First-principles data

compound, system, theory, Hirshfeld spin population on the ethylmethylamido ligand
gaseous ZrCl3(NEtMe)⁻, "doublet, anion of: trichloro(ethylmethylamido)zirconium", ωB97X-D3(BJ), 0.07